Simulation summary

- conversion of adsorbed RuH2(PF3)4 and adsorbed hydrogen into adsorbed RuH(PF3)4 and adsorbed H2 on Al/Ru-terminated RuAl(110): r2SCAN+rVV10//rev-vdW-DF2 (remark: this method puts whole depositions too far uphill; a pose with a barely broken bond is lower; the slab's lower magnetic state isn't used) reaction energy at infinite separation of the adsorbed species -1.91 eV